4H-silicon carbide, Ag-for-Si substitution, 4H polytype, charge -1, spin 1, on the hexagonal site of Si, about C3v symmetry, nucleus: C with 4 Si at 1.88 to 1.89 Å, 2.91 Å from the atom with the most spin, mean of 3 alike by HSE06 → isotropic ¹³C hyperfine coupling a 3.62 MHz, axial ¹³C hyperfine coupling b (A∥ = a + 2b) 1.09 MHz, net spin on the atom (in its Voronoi cell) 0.018 electrons, net s spin on the atom (in its PAW sphere) 0.001 electrons, net p spin on the atom (in its PAW sphere) 0.010 electrons